formula	space group	theory	bulk modulus [GPa]
rhombohedral As<sub>3</sub>PS<sub>4</sub>Y<sub>8</sub>	R-3m	r²SCAN	89